Simulation summary

Q: What does r2SCAN+rVV10 shifted to the HSE06 gap give for C6H4Br2ClN in P21/c?
A: The onset of direct absorption at 1 per μm is 4.28 eV, the calculated onset above band gap is 0.18 eV, the onset of direct absorption at 10 per μm is 4.42 eV, the direct absorption at 589 nm is 0.00 per μm and the efficiency of an ideal solar cell 0.5 μm thick by direct absorption is 0.0 %.

Task: estimate the r2SCAN+rVV10 shifted to the HSE06 gap result for TcI₃Br in P2₁/m.
Answer: calculated onset above band gap 0.11 eV, onset of direct absorption at 10 per μm 1.82 eV, direct absorption at 589 nm 35 per μm and efficiency of an ideal solar cell 0.5 μm thick by direct absorption 29.5 %

Task: estimate the HSE06 hybrid DFT result for CaMgAsCl in R3̄m.
Answer: calculated band gap 2.64 eV

Task: estimate the r2SCAN+SOC result for Mg₂TiSiN₄ in Pmn2₁.
Answer: r2SCAN gap with the coupling 3.10 eV